First-principles data

Calculations on the band of the antisymmetric Al-Cl stretch of Cl bonded to Al (mixed with the Al-O stretch of OH bonded to Al and Si; one mode per cell) at the reacting site after the step O-SiMe3* + AlCl3 → O-AlCl2* + SiMe3Cl (earlier: SiMe3(NMe2) binds at O-H and loses NMe2 as HNMe2) on α-cristobalite SiO2(101) with a single-silanol density of 4.9 nm⁻² (supercell cross-section 1.6 nm²) with r²SCAN+rVV10 (remark: the product may have lower forms) yield an average length of the stretching bonds of 2.122 Å and a bond-projected interatomic force constant in Cartesian coordinates of 12.1 eV/Å².